DFT results

a free-standing (111) film of 2 cation layers cut from monoclinic (P21/c) Hf0.5Zr0.5O2, Hf and Zr in alternate planes, bare
functional: one-shot HSE06 on r2SCAN+rVV10 orbitals and geometries
remark: not checked against measurements; the k-mesh can miss a band edge
electron affinity E_vac − EC (bulk EC, avg. of both faces): 2.55 eV